DFT results

Within r²SCAN, Li4CdGe2S7 (Cc) is found to have a hole mass (at 5° from [101]) of 0.79 m_e, a hole mass (at 23° from c) of 3.8 m_e and a hole mass (along b) of 6.4 m_e. Within r2SCAN+rVV10, trigonal Rb$_{3}$Mg$_{2}$HgCl$_{9}$ (P-3m1, no. 164) is found to have a hole mass (in the ab plane) of 2.1 m_e and a hole mass (along c) of 10 m_e. Within r2SCAN+rVV10, triclinic C$_{15}$H$_{13}$KN$_{2}$OS$_{2}$ (P-1, no. 2) is found to have a hole mass (at 2° from a) of 6.0 m_e. Within r2SCAN+rVV10, monoclinic BaTeSe$_{2}$ (P2/m, no. 10) is found to have a hole mass (normal to the ab plane) of 0.28 m_e, a hole mass (along b) of 0.48 m_e and a hole mass (along a) of 1.0 m_e. monoclinic ZnCoF$_{5}$ (P2$_{1}$/c, no. 14) was studied in r2SCAN+U, where its hole mass (along b) equals 5.8 m_e, its hole mass (at 10° from the normal to the bc plane) equals 15 m_e and its hole mass (at 10° from c) equals 50 m_e. orthorhombic H$_{2}$SeO$_{4}$ (P2$_{1}$2$_{1}$2$_{1}$, no. 19) was studied in r2SCAN+rVV10, where its hole mass (along c) equals 3.7 m_e, its hole mass (along a) equals 8.9 m_e and its hole mass (along b) equals 30 m_e. orthorhombic Ba$_{3}$InSb$_{3}$ (Cmce, no. 64) was studied in r2SCAN+rVV10, where its hole mass (along c) equals 0.26 m_e, its hole mass (along b) equals 0.89 m_e and its hole mass (along a) equals 1.3 m_e. Cs4Mg3H10 (Cmce) was studied in r²SCAN, where its hole mass (along b) equals 1.6 m_e, its hole mass (along c) equals 1.9 m_e and its hole mass (along a) equals 4.2 m_e. trigonal Rb$_{3}$KOs$_{2}$O$_{8}$ (P-3m1, no. 164) was studied in r²SCAN, where its hole mass (in the ab plane) equals 17 m_e and its hole mass (along c) equals 47 m_e. Within r2SCAN+rVV10, CsMg3ZnAs3 (Pmm2) is found to have a hole mass (along a) of 1.0 m_e, a hole mass (along c) of 1.3 m_e and a hole mass (along b) of 2.2 m_e. rhombohedral LaSb$_{5}$O$_{12}$ (R-3m, no. 166) was studied in r²SCAN, where its hole mass (in the ab plane) equals 1.7 m_e and its hole mass (along c) equals 6.6 m_e. Within r²SCAN, CuZn3W4O16 (P2) is found to have a hole mass (at 17° from the normal to the ab plane) of 3.6 m_e, a hole mass (along b) of 5.8 m_e and a hole mass (at 17° from a) of 16 m_e. rhombohedral MgMnCl$_{4}$ (R-3m, no. 166) was studied in r2SCAN+U+rVV10, where its hole mass (in the ab plane) equals 1.9 m_e. Within r²SCAN, orthorhombic LaOSe (Cmce, no. 64) is found to have a hole mass (along b) of 0.39 m_e, a hole mass (along c) of 0.39 m_e and a hole mass (along a) of 26 m_e. monoclinic Ca$_{3}$In$_{2}$P$_{4}$ (C2/c, no. 15) was studied in r²SCAN, where its hole mass (at 5° from [101]) equals 0.20 m_e, its hole mass (along b) equals 0.57 m_e and its hole mass (at 23° from c) equals 0.80 m_e. Ba8CoTi3Si8O32 (P4) was studied in r2SCAN+U, where its hole mass (in the ab plane) equals 5.7 m_e and its hole mass (along c) equals 7.8 m_e. Within r2SCAN+rVV10, monoclinic SrSnSe$_{2}$ (Cm, no. 8) is found to have a hole mass (along b) of 0.11 m_e, a hole mass (at 18° from the normal to the ab plane) of 0.17 m_e and a hole mass (at 18° from a) of 0.21 m_e. Within r2SCAN+rVV10, YSeI (Pmmn) is found to have a hole mass (along b) of 0.76 m_e, a hole mass (along c) of 0.93 m_e and a hole mass (along a) of 1.0 m_e. Within r2SCAN+U, orthorhombic AgCoF$_{4}$ (Cmmm, no. 65) is found to have a hole mass (along a) of 1.7 m_e, a hole mass (along c) of 6.2 m_e and a hole mass (along b) of 7.8 m_e. monoclinic SiAsS$_{3}$ (C2/m, no. 12) was studied in r2SCAN+rVV10, where its hole mass (along b) equals 0.82 m_e, its hole mass (at 41° from a) equals 1.4 m_e and its hole mass (at 41° from the normal to the ab plane) equals 3.0 m_e. monoclinic Ca$_{3}$Mn$_{2}$Si$_{4}$O$_{14}$ (C2/c, no. 15) was studied in r2SCAN+U, where its hole mass (along b) equals 8.4 m_e and its hole mass (along c) equals 42 m_e. Within r²SCAN, KSb3O4Cl2 (Amm2) is found to have a hole mass (along b) of 0.97 m_e, a hole mass (along c) of 2.1 m_e and a hole mass (along a) of 4.4 m_e. Within r2SCAN+rVV10, triclinic C$_{13}$H$_{15}$NO$_{6}$ (P-1, no. 2) is found to have a hole mass (along a) of 2.1 m_e. orthorhombic BaAu$_{2}$SiTe$_{4}$ (I222, no. 23) was studied in r2SCAN+rVV10, where its hole mass (along b) equals 0.21 m_e, its hole mass (along c) equals 0.35 m_e and its hole mass (along a) equals 2.0 m_e.